* CoRhAs$_2$ in P$\bar{3}$m1: PET-OMat-S (machine-learned potential) shear modulus (Hill average) 50.81 GPa, Young's modulus (Hill average) 136.6 GPa, energy relative to the P21/m structure 43.87 meV/atom, Poisson's ratio (Hill average) 0.344, longitudinal speed of sound in a polycrystal 4.993 km/s, transverse speed of sound in a polycrystal 2.435 km/s